{"compound": "Nb3Rh", "space_group": "Pm-3n", "system": "-1% biaxial strain in the (111) plane", "method": "MACE-MPA-0 (machine-learned potential)", "ΔE vs. the undeformed cell [meV/atom]": 2.932, "average in-plane stress (σxx + σyy)/2 (tensile > 0) [GPa]": -2.718}